First-principles data

[DFT (PBEsol)] ZnCd2Te3 (I-4m2): directionally averaged hole effective mass (harmonic mean) = 0.151 m_0
[DFT (LDA)] PtCo3Ge2Si2 (Pm), at 3 GPa (remark: doubtful: the average over energy may be far from the value at the Fermi level itself, and can even change the other way): electronic density of states near the Fermi level (within about 0.2 eV) = 0.397 states/eV per atom
[DFT (PBEsol)] Cu5AuI6 (P3m1): effective mass of electrons = 0.13 m_0
[vdW-DF-cx] BiSbSe3, atomically thin sheet: theoretical band gap = 0.81 eV
[DFT (PBE)] ZnMgBa4As4 (I222): a-axis length = 6.677 angstrom, b-axis length = 7.067 angstrom, unit-cell edge length c = 13.60 angstrom, crystallographic density D_x = 4.860 g/cm^3, average nearest-neighbor distance = 2.927 angstrom, shortest As–neighbor distance in the first coordination shell = 2.642 angstrom
[GW (G0W0 from LDA)] rocksalt LiCl (Fm-3m), (001) plane strained biaxially by +2%: theoretical minimum direct band gap = 9.000 eV; vs experimental value: unstrained LiCl (NaCl structure, Fm-3m): band gap 9.4 eV
[DFT (r2SCAN)] MnFePt6 (P4/mmm), +1% uniaxial strain along [110]: electronic density of states near the Fermi level (within about 0.2 eV) = 0.637 states/eV per atom, spin polarization around the Fermi energy = 6.40 %, largest on-site spin moment = 4.090 μB, total energy per atom referenced to zero strain = 1.220 meV per atom, stress along the uniaxial loading direction (positive for tension) = 2.463 GPa
[DFT (PBEsol)] CuKH2O2 (C2): effective mass of electrons = 0.88 m_0
[PET-OMat-S (machine-learned potential)] Co3PdSi4 (Pm): formation enthalpy = -0.51 eV/atom
[MACE-MPA-0 (machine-learned potential)] LaAgOTe (P3m1): average volume per atom = 25.9 Å³ per atom
[DFT (PBEsol)] Sc3GaAlN5 (Cm): effective mass of electrons = 0.35 m_0
[DFT (LDA)] Al2Ca (P6/mmm), initial symmetry P6/mmm: electronic density of states near the Fermi level (within about 0.2 eV) = 0.468 states/eV per atom, mean Fermi velocity ⟨v_F⟩ = 7.181 10⁵ m/s
[HSEsol] SnPbK2Br6 (P4/m), at p = 4 GPa: theoretical minimum direct band gap = 0.797 eV
[PET-OMat-S (machine-learned potential)] MnCoNi2 (Pmmm), +0.75% uniaxial strain along [010]: total energy per atom referenced to zero strain = 0.225 meV per atom, stress along the uniaxial loading direction (positive for tension) = 0.898 GPa
[DFT (PBE)] FeSrCO2 (P4/mmm): magnetic moment = 0.34 Bohr magnetons per atom
[PBE+SOC] TaSe2, atomically thin sheet: electronic density of states near the Fermi level (within about 0.2 eV) = 0.741 states/eV per atom